DFT results

With ωB97M-V//ωB97X-D3(BJ), we obtain for the WCl3 + H⁻ channel of DEA to gaseous WHCl3 (remark: not checked against measurements) a thermochemical reaction threshold ΔE(0 K) of 2.06 eV.
With RPBE//rev-vdW-DF2, we obtain for the surface reaction CHCHNH_ads → CHCHN_ads + H_ads on NiAl(110), Al/Ni termination an intrinsic activation energy of the surface step, from the adsorbed reactant of 1.60 eV.
With ωB97M-V//ωB97X-D3(BJ), we obtain for gaseous Sn(dmamp)2 (name: bis(1-dimethylamino-2-methyl-2-propoxo)tin) (remark: not checked against measurements; the ion is at best metastable) an adiabatic EA with rearrangement of the anion of -0.21 eV and an anion VDE (rearranged anion structure) of 1.09 eV.
Calculations on the gas-phase reaction Y(NiPr2)3 → YH(NiPr2)2 + iPrN=CMe2 with transition-state theory on r2SCAN-D4//PBE0-D3(BJ) (remark: not checked against measurements; the saddle lies below the separated products) yield a log10 k∞ (s⁻¹) at 200 °C of 1.9, a log10 k∞ (s⁻¹) at 300 °C of 5.0 and a log10 k∞ (s⁻¹) at 400 °C of 6.2.
Calculations on an O atom (bonded to 2 In and 2 Zn; 3.79 Å from the defect) at interstitial H (charge -1; as a hydroxyl; nearest metals Zn at 2.3 Å, In at 2.6 Å, Zn at 2.9 Å, In at 2.9 Å and Ga at 2.9 Å) in low-density a-InGaZnO4 (ρ = 5.53 g/cm³) with HSE06 on r2SCAN geometries (remark: such values missed their lab check; a learned potential made the glass; metals trap two of the electrons, and in HSE06 such forms are almost never as stable as charge +1) yield an oxygen-17 quadrupolar coupling C_Q of 2.01 MHz.
With detailed balance with unit sticking on optB88-vdW//rev-vdW-DF2, we obtain for CH3C(CH3)NC(CH3)O* on Cu(111) (remark: the same calculation in rev-vdW-DF2 missed its lab check on binding energies) a log10 of the desorption rate constant in s⁻¹ at 200 °C of 10.7, a log10 of the desorption rate constant in s⁻¹ at 300 °C of 12.3 and a log10 of the desorption rate constant in s⁻¹ at 400 °C of 13.3.
With HSE06 ΔSCF on r2SCAN+rVV10 geometries, we obtain for a Si atom (in ClH2Si; bonded to 2 H and Cl, and to N of the surface) of reacted SiH2Cl2 (split into ClH4NSi (with NH2 from the slab, with no bond to the surface) and Cl (on Si)) on Si(100)-(2×1), with one NH2 and one H on each dimer, and every NH2 on the same side of the row (coverage 0.85 per nm²) (remark: its lab check passed, but had no case like this; other products may be lower) a Si 2p3/2 BE (vs. E_vac of the adsorbate-free surface, one-point calibration to experiment) of 106.22 eV and a ΔBE(Si 2p3/2) vs. the substrate peak of 2.87 eV.
With scalar-relativistic CCSD(T), we obtain for an isolated pair of neutral C and Tc atoms (lowest electronic state found, relative to the separate atoms) (remark: not checked against measurements) an interaction energy ΔE_int at 1 Å of 28.95 eV, an interaction energy ΔE_int at 1.1 Å of 13.62 eV, an interaction energy ΔE_int at 1.2 Å of 4.758 eV, an interaction energy ΔE_int at 1.3 Å of -0.445 eV and an interaction energy ΔE_int at 1.4 Å of -3.436 eV.
Calculations on the surface reaction MoO2Br2_ads → MoOBr2_ads + O_ads on Mo(110) with 10.7 × 10¹⁴ cm⁻² of preadsorbed Si (surface cell area 1.12 nm²) with harmonic transition-state theory on rev-vdW-DF2 (remark: this method missed its lab check on clean surfaces' barriers; an adsorbed state may be short-lived; the barrier may be far too high, as the path may not begin at the reactant's lowest pose; only an estimate, as no saddle converged; may be too fast, as any rise to the separated fragments isn't counted) yield a log₁₀ of the forward rate constant kf (s⁻¹) at 200 °C of 3.0, a log₁₀ of the forward rate constant kf (s⁻¹) at 300 °C of 4.7 and a log₁₀ of the forward rate constant kf (s⁻¹) at 400 °C of 5.8.
With optB88-vdW//rev-vdW-DF2, we obtain for the reaction TiCpCl3* + AlH2* → TiCpCl2* + AlH2Cl* on Al-terminated Al3Ti(110) (remark: the same calculation in rev-vdW-DF2 missed its lab check; only an estimate, as no saddle converged) an Ea relative to separately adsorbed reactants of 0.43 eV.
Calculations on Hf-site Si in an o-phase Hf0.5Zr0.5O2 capacitor with W(001) top and bottom electrodes (z = 1.0 Å from the electrode's outer plane, interface 1, 6 O coordination, 7.5×10¹³ cm⁻²) with HSE06 (remark: one site in one model; the defect moves or rebonds away from this site; includes a wider rearrangement of the stack; only its sign was checked against measurements) yield an electron barrier shift (positive for an increase in effective work function) of 0.17 eV.
With r²SCAN, we obtain for Sc solute at the Σ7(21-30)[0001] STGB in hcp Ru (solute coverage of one atom per 0.61 nm²) (remark: not checked against measurements; the host has moments that may be an artifact) a solute energy at the fracture surface, left in place after cleavage, relative to substitutional solution in bulk Ru (negative = segregates) of -1.89 eV.
Calculations on P42/nmc-phase Hf0.5Zr0.5O2 with 6.25% Gd and 6.25% Ga cation substitution, compensated by vacancies on 3.12% of the O sites (cell and ions relaxed to zero stress, single Hf14Zr14Gd2Ga2O62 SQS cell) with LDA (remark: the same calculation in r2SCAN+rVV10 missed its lab check) yield an energy referenced to the polar Pca21 structure of -35.5 meV per formula unit.
Calculations on the gas-phase reaction TeMe(NMe2) → TeMe + NMe2 with a collision-limit estimate on r2SCAN-D4//PBE0-D3(BJ) (remark: not checked against measurements; spin-orbit coupling is treated only roughly) yield a log10 of the upper-bound first-order rate constant (s⁻¹) in the high-pressure limit at 200 °C of 2.6, a log10 of the upper-bound first-order rate constant (s⁻¹) in the high-pressure limit at 300 °C of 5.4 and a log10 of the upper-bound first-order rate constant (s⁻¹) in the high-pressure limit at 400 °C of 7.3.
With RPBE on rescaled r2SCAN geometries, we obtain for a free-standing [001] nanowire (d = 0.48 nm) of Ni2Si (Pnma) (modeled as a periodic Ni8Si4 cell of 12 atoms) (remark: functionals differ widely on its moments; its moments gain little, and may vanish with more k-points) a maximum atomic magnetic moment of 0.06 Bohr magnetons, a minimum atomic magnetic moment m_min (negative when opposite to the largest moment) of -0.02 Bohr magnetons and a Σμ_i over all atoms in the 12-atom cell of 0.05 Bohr magnetons.
Calculations on oxygen incorporated on the carbon sublattice adjacent to a silicon monovacancy (O_{C}–V_{Si}) in 4H-SiC (4H polytype, charge -1, spin 1/2, on the hexagonal site of C and the quasi-cubic site of Si, about C1 symmetry, nucleus: C with 3 Si at 1.78 to 1.80 Å, 3.33 Å from the atom with the most spin) with DD-PBE0 on HSE06 geometries yield an A_iso(¹³C) of 18.4 MHz, a b(¹³C) (where A∥ = a + 2b) of 4.72 MHz and a net spin within the atom's Voronoi cell of 0.051 electrons.
With PBE0-D3(BJ)//ωB97X-D3(BJ), we obtain for free-electron attachment to vapor-phase YCl3(OH2) releasing one chlorine atom and leaving YCl2(OH2)⁻ as a loosely bound adduct of its fragments (remark: not checked against measurements) a thermochemical reaction threshold ΔE(0 K) of 4.70 eV.
Calculations on a silicon interstitial (Si_{i}) in HfZrO4 (P-1) (chemically ordered alloy) with r2SCAN with HSE06 band edges (remark: a further charge may be stable; a lower state may be missing) yield a most positive stable charge state of 4 e and a lowest stable charge state of 0.00 e.
Calculations on TiO2:Hf (rutile, 1 Hf_Ti in 8 f.u.) ((110) layer biaxially strained by 0%, C2/m space group) with PBEsol (remark: not checked against measurements; for one orientation of the dopants) yield a strain energy with respect to the stress-free structure of 0.0 meV per formula unit and a mean in-plane stress σ∥ (tension positive) of 0.0 GPa.
With HSE06, we obtain for a Si vacancy with added H near the interface of SiO2 on the polar faces of 4H-SiC (at a depth of 3.2 Å in 4H-SiC, measured from interface 1 between its Si face (0001) and SiO2) (remark: one site in one model; shallow levels aren't counted; the passivant doesn't stay bonded at the defect; the defect moves or rebonds away from this site) a stable charge state q at EF = EV (4H-SiC) of 3 e and a stable charge state at the CBM of 4H-SiC of -3 e.
With ωB97M-V//ωB97X-D3(BJ), we obtain for gaseous Rh(CO)(N2) (name: carbonyl(dinitrogen)rhodium) (remark: not checked against measurements; unsure, as CCSD(T) disagrees) a vertical electron affinity (VEA) of 0.98 eV, an adiabatic electron affinity of 1.13 eV and a vertical detachment energy (VDE) of the anion of 1.60 eV.
With r2SCAN+rVV10, we obtain for wurtzite GaN:Sc with 25% cation substitution and Sc columns running along the c axis (unstrained Ga36Sc12N48 supercell) a mean Bader charge on Ga atoms of 1.65 e, a mean Bader charge on Sc atoms of 1.90 e and a mean Bader charge on N atoms of -1.71 e.
Calculations on single Cu atom on a pristine 2D GaS sheet, one monolayer thick and freestanding with r2SCAN+rVV10 (remark: not checked against measurements; may not be converged) yield a through-plane migration barrier across the sheet from the landing site of 0.32 eV and a barrier to cross the sheet from its most stable binding site of 0.86 eV.
Calculations on the reaction CoCp(CO)2* + H* → Co(CO)2* + CpH* on Co(0001) with RPBE//rev-vdW-DF2 (remark: this method puts whole depositions too far uphill) yield a reaction energy at infinite separation of the adsorbed species of 0.69 eV.